Calculated properties

We ran HSE06 on Ga2GeO6Sr (C2/c) and found that its calculated least direct gap is 4.42 eV and its calculated band gap with spin-orbit coupling is 4.30 eV.